Computed values

* 211 MAX phase V2AlC, +2.25% (10-10) biaxial strain, out-of-plane dimension fixed: r2SCAN meta-GGA avg. NN distance r_NN 2.210 Å, shortest V nearest-neighbour distance 2.018 Å, largest V–ligand distance in the first coordination shell 2.035 Å
* CoCuSn3 (P63mc): DFT (PBEsol) atomic volume 19.0 Å³/atom
* Co4Al3Si (R3), sheared by +1.8% between the [1-100] and [0001] axes: MS-B86bl electronic density of states near the Fermi level (within about 0.2 eV) 0.744 states/eV per atom
* Na5AgAs2S8 (Pm), [010] axis strained uniaxially by +1.5%: DFT (PBEsol) (remark: doubtful) orientationally averaged effective hole mass (harmonic average) 2.752 m0
* C4H8N2O2Se (P-1), at 1.5 GPa: r2SCAN+D3(BJ)-ATM calculated smallest valence-to-conduction band gap at the same k-point 2.566 eV
* Cl (Pbca), at a pressure of 4 GPa: HSE06+D3 length of lattice vector a 6.766 Å, cell parameter along the b axis 6.660 Å, length of lattice vector c 8.202 Å, mass density 2.548 g/cc, avg. NN distance r_NN 1.964 Å, shortest Cl nearest-neighbour distance 1.964 Å [experiment: Cl2 (solid, Cmce) at ambient pressure: density = 2030 kg/m³ (solid at low temperature)]
* WMo5N3 (P3m1): PET-OMAD-S (machine-learned potential) atomic volume 11.7 Å³/atom
* Pt8Li (I4/mmm): DFT (PBEsol) bulk modulus K 254 GPa
* ordered Sn0.5Ge0.5Se2 (P-42c): MACE-MPA-0 (machine-learned potential) wavenumber of the lowest-lying optical phonon at the Brillouin zone centre (negative if imaginary) 34.66 cm-1
* W2TiSiC4 (P3m1): OFR2 ΔH_f 0.14 eV atom⁻¹
* CrAu5 (C2/m), [001] axis strained uniaxially by -2%: DFT (PBEsol) magnetic moment per atom 0.00 Bohr magnetons per atom
* Pb5S2SeTe2 (I4mm), at 2 GPa: HSEsol calculated energy band gap 0.58 eV
* CrCoNi6 (I4/mmm): r2SCAN meta-GGA (remark: doubtful: it includes the strain energy of another functional's geometry) ΔH_f 0.04 eV atom⁻¹
* Ta5Se4 (I4/m): CHGNet 0.3.0 (machine-learned potential) bulk modulus K 57 GPa
* MnSbS2Br (C2/m), -1% (001) biaxial strain: DFT (PBEsol) (remark: doubtful: the gap is so narrow that the bands may be inverted) conduction-band effective mass 0.89 m0
* V5Cr3 (P4/mmm): RPA@r2SCAN ΔH_f -0.05 eV atom⁻¹
* Hf3PdO (Cmcm): r2SCAN meta-GGA atomic volume 16.4 Å³/atom
* Sc3FeGa3Ge2 (P-62m): SevenNet-l3i5 (machine-learned potential) atomic volume 17.1 Å³/atom
* Pu3Sn (P4mm), +1.5% (100) biaxial strain: HSE03 magnetic moment per atom 0.00 Bohr magnetons per atom
* CuGa2PS2 (I-4m2), +4.5% uniaxial strain along [001], other dimensions held: DFT-LDA (remark: doubtful: the gap is so narrow that the bands may be inverted) orientationally averaged effective hole mass (harmonic average) 0.178 m0
* Cu2ZnSnS4 (P-42c): mBEEF calculated energy band gap 0.51 eV
* Pt3TeS3Se2 (P3m1), -3% biaxial strain in the (0001) plane: r2SCAN+D3(BJ) electronic density of states near the Fermi level (within about 0.2 eV) 0.098 states/eV per atom, energy relative to the unstrained structure 20.31 meV/atom, mean in-plane stress σ_∥ (positive = tensile) -5.276 GPa
* bismuthinite (Bi2S3) (Pnma), -1.5% biaxial strain in the (100) plane: MGGAC calculated energy band gap 1.92 eV [experiment: unstrained Bi2S3 (orthorhombic, Pnma): band gap = 1.25 eV]
* HfTiMoPd (P4mm): r2SCAN+rVV10 atomic volume 16.7 Å³/atom
* Zr4AsP3 (Pm-3m), on the lattice of Am4AsP3: DFT (PBEsol) avg. NN distance r_NN 2.840 Å, average distance from the Zr site to its 6 nearest neighbors 2.840 Å
* NbAl2Co (I4/mmm), spins alternating (001) planes: rMS-RPBEl magnetic moment per atom 0.00 Bohr magnetons per atom
* Mn2Ir3Ge (P63/mmc): DFT (PBEsol) (remark: not the ground state) polycrystalline transverse sound velocity 1.684 km/s, Debye temperature from elastic constants 230.0 K
* PoAsBr (P3m1): PET-MAD-S 1.6+D3(BJ) (machine-learned potential) wavenumber of the lowest-lying optical phonon at the Brillouin zone centre (negative if imaginary) 61.40 cm-1
* Mg8Pd2Ag4SnSi (C2/m), at 3 GPa: r2SCAN meta-GGA length of lattice vector a 15.42 Å, cell parameter along the b axis 4.556 Å, length of lattice vector c 7.958 Å, mass density 5.932 g/cc, avg. NN distance r_NN 2.733 Å, shortest Si nearest-neighbour distance 2.766 Å
* Ga3AlNP3 (Pmm2): r2SCAN+rVV10 (remark: doubtful) conduction-band effective mass 0.16 m0
* VGaF3 (Pm-3m), +2% biaxial strain in the (001) plane: r2SCAN0 magnetic moment per atom 0.00 Bohr magnetons per atom
* Ni3Ga (I4/mmm): DFT (PBEsol) mass density 9.288 g/cc, avg. NN distance r_NN 2.467 Å, length of lattice vector a 3.622 Å, length of lattice vector c 6.699 Å, average distance from the Ga site to its 12 nearest neighbors 2.498 Å